Simulation summary

AlF₃ (aluminium trifluoride) in #204, temperature: 300, grain: 20 / r2SCAN / r2SCAN-BTE phonon thermal conductivity at 300 K, maximised over all directions: 15.19 W/(m K) / Tr(κ_L)/3 of the isotopically pure material at 300 K (BTE, r2SCAN functional): 15.19 W/(m K) / Γ_4ph/Γ_total of heat-carrying phonons at 300 K (r2SCAN, BTE): 6.3 % / Λ at κ_cum/κ_L = 0.5 (r2SCAN phonon BTE, 300 K): 9.5 nm / κ_ph,a (300 K, r2SCAN BTE): 15.19 W/(m K) / lattice contribution to the thermal conductivity along b at 300 K (Boltzmann transport, r2SCAN meta-GGA): 15.19 W/(m K) [measured: AlF3 (phase not stated): thermal conductivity = 0.31 W/(m K) (cross-plane, 0.194-0.544 um film on sapphire)]
Cs₂CoUO₆ in #71 / r²SCAN+U / largest site-resolved magnetic moment: 2.86 Bohr magnetons / magnetisation μ_0M: 0.00 T / E(lowest non-FM order) − E(FM): -332 meV per magnetic atom
Nb₃TeIBr₃Cl₃ in #156 / r²SCAN+rVV10 / ΔE_f: -1.23 eV per atom
Lu₃SnSe₂ in #71 / r2SCAN / ΔE_f: -1.47 eV per atom